DFT results

copper dialuminide (I4/mcm, no. 140), tantalum-for-aluminum substitution (Ta_Al) by PBEsol + defect scattering theory (remark: not checked against measurements) -> residual resistivity in the dilute limit (averaged over directions) 13.4 μΩ cm per at.%